Calculated properties

r2SCAN + T-matrix and Boltzmann transport gives an In_Be center in α-BeO (charge state -1, free-carrier scattering neglected, defect concentration 1 × 10²⁰ cm⁻³, T = 300 K, RTA) (remark: this method missed its lab check on dopants that give free carriers; the defect's scattering is probably a little low) a vibrational frequency below which modes carry 50% of the phonon heat flux of 9.7 THz and a phonon MFP at 50% thermal conductivity accumulation of 26 nm.

transition-state theory on r2SCAN+rVV10 gives the reaction Si-CH3 + HBr → Si-Br + CH4 of one molecule with one Si-CH3 bond in methylated silica glass (SiCOH) with three Si atoms for every two methyl groups (simulation cell Si27C18O45H54) (one bond chosen as representative, 1.85 Å long, coordination 3 O + 1 C at the attacked Si and 3 H + 1 Si at the leaving C, angles to the bond at that C 108°, 112°, 113°) (remark: not checked against measurements; the glass is a bond-switching model; may be several orders of magnitude too high; a higher saddle may lie on the way; no tunnelling or back reaction) a base-10 logarithm of the unimolecular rate constant in s⁻¹ for reaction of the pre-reactive complex at 25 °C of -17.7 and a decadic logarithm of the rate in s⁻¹, normalised per bond, with the dissolved molecules in equilibrium with 1 bar of gas at 25 °C of -20.0.

ωB97M-V//ωB97X-D3(BJ) gives the gas-phase dissociation In(hfac)⁻ → In⁻ + hfac (hfac: hexafluoroacetylacetonato) (remark: not checked against measurements; an atom's spin-orbit lowering may be too small) a 0 K dissociation energy of 5.56 eV.

r2SCAN+rVV10 predicts that a substrate-free HfO2 film with a thickness of 8 cation layers, cut parallel to the (011) plane of the polar Pca21 crystal (polar axis ∥ c, bare, relaxed in-plane cell, as-cut areas, +/− faces defined by as-cut P) (remark: not checked against measurements) has an E(parent bulk) − E(monoclinic P21/c bulk) of 44.8 meV per cation.

HSE06 (partly with r2SCAN force constants) + T-matrix and Boltzmann transport gives a C_N center in zinc-blende BN (q = -1, defect density 1×10²⁰ cm⁻³, without phonon-carrier scattering) (remark: the same calculation in r2SCAN missed its lab check on dopants that give free carriers) an avg. phonon-defect scattering rate (ΔM only, f = 3 THz) of 0.00053 ns⁻¹, an avg. phonon-defect scattering rate (ΔM only, f = 4 THz) of 0.0017 ns⁻¹, an avg. phonon-defect scattering rate (ΔM only, f = 6 THz) of 0.0090 ns⁻¹, an avg. phonon-defect scattering rate (ΔM only, f = 8 THz) of 0.030 ns⁻¹, an avg. phonon-defect scattering rate (ΔM only, f = 12 THz) of 0.18 ns⁻¹ and an avg. phonon-defect scattering rate (ΔM only, f = 16 THz) of 0.89 ns⁻¹.

r2SCAN+rVV10 predicts that the reaction H(g) + H* → H2(g) (abstraction by a radical) at a surface C atom on H-covered diamond(001)-2×1 (surface supercell of 1.01 nm²) (remark: this method missed its lab check on barriers) has a surface reaction barrier from the adsorbed reactant, E_act of 0.16 eV, an energy of the transition state above the separated reactants of 0.07 eV, a reverse barrier from the adsorbed products of 0.23 eV and an overall reaction barrier, maximum energy rise from any state to a subsequent state, including product desorption of 0.16 eV.

LAK ΔSCF on r2SCAN geometries predicts that an O atom (neighbours Ga at 1.90 Å (which has 4 O), Ga at 1.93 Å (5 O), Ga at 1.93 Å (4 O)) in glassy Ga2O3 (no defects, quench #2) (remark: not checked against measurements; a learned potential made the glass) has a XPS chemical shift ΔE_b of the O 1s level relative to its mean in the defect-free film of 0.40 eV.

transition-state theory on r2SCAN-D4//PBE0-D3(BJ) with Lindemann falloff gives the gas-phase reaction Sc(Me-amd)Cp2 → Sc(CH3NC(CH2)NCH3)Cp + CpH (Me-amd: N,N'-dimethylacetamidinate) (remark: the same calculation in ωB97M-V missed its lab check on main-group rates; the saddle lies below the separated products) a log10 k (s⁻¹) at 300 °C in 100 Pa N2 of -8.4.

RPBE + a Boltzmann size-effect model predicts that V2B3 (space group Cmcm, #63) (single-crystalline, specularity parameter p = 0, average over crystal orientations) (remark: not checked against measurements; its bulk resistivity comes from a calculation that missed its lab check) has a thin-film resistivity at 295 K and 5 nm thickness of 24.4 micro-ohm cm, a thin-film resistivity at 295 K and 10 nm thickness of 19.1 micro-ohm cm, a thin-film resistivity at 295 K and 20 nm thickness of 16.3 micro-ohm cm and a thin-film resistivity at 295 K and 50 nm thickness of 14.7 micro-ohm cm.

r2SCAN on r2SCAN+rVV10 geometries predicts that a C atom (bonded to 2 H and C, and to Ga of the surface) of intact adsorbed C2H4 on bare amorphous InGaZnO4 (coverage 0.86 per nm²) (remark: one small patch, and a learned potential made the glass; a bond of the surface opens) has a ground-state QTAIM charge of C of -0.31 e, a net Bader charge of the core-ionized carbon atom, core-hole charge included of -1.18 e and a Bader electron gain ΔN of the adsorbate in response to core ionization (overestimates the transferred charge) of 0.48.

ωB97M-V/SMD//B3LYP-D4 with 12 explicit outer waters gives the solution equilibrium CH2N4 ⇄ CHN4⁻ + H⁺ (solvent: water) (ligand, in any protonation state: tetrazolate) (remark: the method's mean absolute error on like measurements is 1.1 log units) an acidity constant pK_a at 25 °C of 4.5 and a Δ_rG° at 25 °C of 25.9 kJ mol⁻¹.

r2SCAN+rVV10 predicts that monoclinic (P21/c) HfO2 with Gd on 6.25% of the cation sites and compensating vacancies on 1.56% of the O sites (stress-free, one quasi-random Hf30Gd2O63 cell) has an orientationally averaged static dielectric constant, clamped cell of 17.1, a smallest principal static relative permittivity, strain-clamped of 14.4, an intermediate principal static dielectric constant at constant strain of 17.7 and a largest principal static dielectric constant at fixed strain of 19.3.

ωB97X-D3(BJ) gives gaseous Ru(allyl)Br(CO)3 (name: (allyl)bromotricarbonylruthenium) a shortest central atom–ligand distance d(Ru–C) of 1.883 Å, a longest center-to-ligand Ru–C distance of 2.227 Å, a Ru–Br distance of 2.558 Å, a smallest Br–Ru–C bond angle of 83 degrees, a widest angle at ruthenium between Ru–Br and Ru–C bonds of 175 degrees and a Br-Ru-allyl angle of 91 degrees.

transition-state theory on HSE06-D3(BJ)//r2SCAN+rVV10 predicts that the reaction O-H* + MoCl5 → O-MoCl4* + HCl at a full inhibitor layer of ethanol (bound by EtOH + OH* → C2H5O* + H2O; 3.4 per nm²), less one molecule per cell, on amorphous SiO2 film surface with an areal OH density of 4.1/nm² (in-plane cell area 1.45 nm², pressure of the gas 10 Pa) (remark: not checked against measurements; from a constrained structure, not a true saddle; one patch of a glass that a learned potential made; the slab has a lower form; with estimated vibrations) has a log₁₀ of the net reaction rate per surface site (s⁻¹) at 250 °C, side reactions ignored of 2.9, a log₁₀ of the net reaction rate per surface site (s⁻¹) at 400 °C, side reactions ignored of 2.1 and a log₁₀ of the net reaction rate per surface site (s⁻¹) at 550 °C, side reactions ignored of 1.7.

DFT-r2SCAN gives ordered C-for-Ga substitution (1 per 8 Ga sites) in GaAs (space group F-43m, #216) (cell formula Ga7CAs8, SG F-43m, charge 0, tensile axis [111], other σ_ij = 0) (remark: the structure may change to another form before the highest stress; run without spin, though a magnetic state lies lower at the highest stress; on a k-mesh that may miss the band edges) a calculated HOMO–LUMO gap under 11.6% tensile strain (zero if the dopant introduces carriers) of 0.00 eV, a calculated HOMO–LUMO gap under 11.9% tensile strain (zero if the dopant introduces carriers) of 0.00 eV, a calculated HOMO–LUMO gap under 12.5% tensile strain (zero if the dopant introduces carriers) of 0.00 eV, a calculated HOMO–LUMO gap under 15% tensile strain (zero if the dopant introduces carriers) of 0.00 eV, a calculated HOMO–LUMO gap under 17.5% tensile strain (zero if the dopant introduces carriers) of 0.00 eV and a calculated HOMO–LUMO gap under 20% tensile strain (zero if the dopant introduces carriers) of 0.00 eV.

harmonic transition-state theory on optB88-vdW//rev-vdW-DF2 predicts that chlorine abstraction from CpTiCl3* by AlCl2* yielding CpTiCl2* and AlCl3* on the Al-terminated (110) surface of Al3Ti (remark: the same calculation in rev-vdW-DF2 missed its lab check on barriers; the path may rise further; only an estimate, as no saddle converged) has a log10 k_fwd (s⁻¹ per site, unit coverages) at 200 °C of 11.0, a log10 k_fwd (s⁻¹ per site, unit coverages) at 300 °C of 11.2, a log10 k_fwd (s⁻¹ per site, unit coverages) at 400 °C of 11.4 and a lg(k_rev/s⁻¹) at 300 °C, site-normalised, unit coverages of 4.1.

DFT-r2SCAN predicts that an ordered alloy with Si on 1 of 8 N sites in GaN (space group P63mc) (wurtzite structure, neutral Ga8N7Si cell of symmetry P3m1, in tension along [0001], other stresses relaxed) has a lateral strain in the [2-1-10] direction at 1% elongation of -0.2 %, a lateral strain in the [2-1-10] direction at 2.5% elongation of -0.5 %, a lateral strain in the [2-1-10] direction at 5% elongation of -0.9 %, a lateral strain in the [2-1-10] direction at 7.5% elongation of -1.2 %, a lateral strain in the [2-1-10] direction at 8.8% elongation of -1.3 % and a lateral strain in the [2-1-10] direction at 9.6% elongation of -1.4 %.

PW6B95-D3(BJ)//ωB97X-D3(BJ) gives the reactant complex of the gas-phase insertion Si(CH3)3(N(CH3)2) + SiH2 → CH3N(CH3)Si(CH3)2SiH2CH3 (total electron spin 0) (remark: not checked against measurements) an enthalpy minus the summed enthalpies of the isolated reactants, all at 298 K of -136.3 kJ mol⁻¹.

ωB97M-V without VV10//ωB97X-D3(BJ) predicts that gaseous AlH(tBu) (name: (tert-butyl)hydridoaluminium) (remark: not checked against measurements) has a mean static electronic polarisability of 14.1 Å3.

ωB97X-D3(BJ) gives gaseous TaF4(NH2)⁺ (doublet, cation of: amidotetrafluorotantalum) a Hirshfeld charge of the tantalum atom of 1.17 e, a Hirshfeld net atomic charge on each fluorine of -0.13 e, a total Hirshfeld charge of the coordinated NH2 group of 0.37 e, a Hirshfeld spin density on Ta of 0.03, an integrated spin density on each F atom (Hirshfeld partitioning) of 0.02 and a Hirshfeld spin density on the amido ligand of 0.95.

ωB97M-V//ωB97X-D3(BJ) gives the reaction C2F5CH2OH(g) → CF3CFCH2OH(g) + F(g) (parent molecule: 2,2,3,3,3-pentafluoro-1-propanol) (remark: not checked against measurements) a dissociation energy at 0 K of 5.07 eV.

optB88-vdW//r2SCAN+rVV10 gives the reaction [C4H9S]* + MoO2Cl2 → Cl* + [C4H9S]MoO2Cl at a full inhibitor layer of butanethiol (bound by BuSH → C4H9S* + ½ H2; 6.1 per nm²) on clean Co(0001) (supercell area of 1.47 nm²) (remark: not checked against measurements; the separated products may be too high) an overall reaction energy, separated reactants to separated products of 1.53 eV.

HSE06//r2SCAN+rVV10 gives the reaction NH2(surface) + HCl(g) → Cl(surface) + NH3(g) on AlN(10-10), with one NH2 on each top Al and one H on each top N, after replacing 2.2 NH2 per nm² by Cl (0.93 nm² cell) (remark: not checked against measurements) a ΔE_r averaged over coverage from 0 to this value of -1.04 eV and a mean ΔE_rxn from 1.1 nm⁻² up to this coverage of -1.04 eV.

PBE0-D3(BJ)/SMD//B3LYP-D4 with no outer waters predicts that the aqueous conversion of [Cu(C3H2O4)(H2O)2]⁻ (T-shaped, singlet, ligand bound by 1 carboxyl O) to [Cu(C3H3O4)(OH)]⁻ (linear, singlet, ligand bound by 1 carboxyl O, protonated at carboxyl O) (balanced by liquid water; ligand, in any protonation state: malonate) (remark: not checked against measurements) has a standard Gibbs energy change at 25 °C of -7.8 kJ mol⁻¹.

r2SCAN+rVV10 gives the ligand transfer F* + HCl → Cl* + HF, which hands Cl to a top Al atom (originally bonded to 2 O and 2 F) on amorphous Al2O3 film surface carrying 7.2 fluorine atoms per nm² (cell area 1.11 nm²) (remark: one patch of a glass that a learned potential made; the surface is metastable, as it has a lower form) a d(Cl–Al) of the new bond in the product of 2.08 Å.

rev-vdW-DF2 gives Al(CH3)2Cl* + RuCl2(CO)3* → Al(CH3)2Cl2* + RuCl(CO)3* on RuAl(100) (Al termination) (remark: this method missed its lab check; close to its periodic image, so may depend on the cell's size; no saddle, as the path falls straight to the products) a ΔE_max of the proposed path vs. separately adsorbed reactants of 0.10 eV.

r2SCAN+rVV10 gives germanium-doped HfO2, orthorhombic, space group Pbcn (No. 60), 18.8% cation-site doping (stress-free, Hf26Ge6O64 SQS supercell, one configuration) an average Bader charge of Ge of 2.55 e, an average Bader charge of Hf of 2.73 e and an average Bader charge of O of -1.35 e.

HSE06 (partly with r2SCAN force constants) + T-matrix and Boltzmann transport predicts that oxygen vacancies in ZnO (charge state +2, free-carrier scattering neglected, defect concentration 1 × 10²⁰ cm⁻³, T = 300 K, RTA) (remark: the same calculation in r2SCAN missed its lab check on dopants that give free carriers; the defect's scattering is probably a little low; a lower structure may have been missed; this charge state may not be the stable one) has a vibrational frequency below which modes carry 50% of the phonon heat flux of 1.7 THz and a phonon MFP at 50% thermal conductivity accumulation of 150 nm.

DFT-r2SCAN gives 4H-SiC (P63mc) doped with antimony to 1.0×10²¹ cm⁻³ (2.08% of the carbon sites) (periodic array of neutral dopants, site beside 4 Si (hexagonal), at the undoped r2SCAN lattice, site symmetry 3m) (remark: the same calculation in HSE06 missed its lab check; another form is close in energy, and other methods may prefer it) a SOC-induced change in the optical effective mass (undoped host, rigid-band approximation, same electron concentration) of 0.0 %.

HSE06 on r2SCAN geometries predicts that an In atom (neighbours O at 2.11, 2.12, 2.14, 2.19, 2.24 and 2.38 Å; nearest metal In at 3.13 Å; 4.39 Å from the defect) at an O vacancy holding one H (charge 0; as H on metal; the missing O was bonded to 3 In and 1 Zn; nearest metals In at 1.9 Å, Ga at 1.9 Å, In at 2.5 Å, In at 3.0 Å and Zn at 3.0 Å) in amorphous In-Ga-Zn-O (In:Ga:Zn = 4:1:1) (remark: a learned potential made the glass; the structure isn't a minimum in HSE06; it may ionize in a larger cell; this form is never the stable one in HSE06) has a N_s↑ − N_s↓ in the atom's PAW sphere of 0.001 electrons, an on-site p spin magnetisation within the PAW radius of 0.000 electrons and a d spin density integrated over the atom's PAW sphere of 0.000 electrons.

r2SCAN+rVV10 predicts that the reaction B-O + NH3 → B-NH2 + H-O of one molecule with one B-O bond in BPSG (Si28B6P4O75 model, Si:B:P = 14:3:2) (at one 1.36 Å bond picked for a low product, with the attacked B bonded to 3 O, and the leaving O to 1 B and 1 Si at an angle of 149° to the bond, before the molecule comes) (remark: the glass is a bond-switching model) has a net atomic charge on the attacked B (Bader) of 2.44 e and a Bader charge of the leaving oxygen of -1.63 e.

r2SCAN+rVV10 predicts that one W atom on free-standing graphene with a single C vacancy under 4% biaxial tensile strain (at its adsorption site) (remark: this method missed its lab check) has an atom-to-midplane distance of the sheet of 1.13 Å.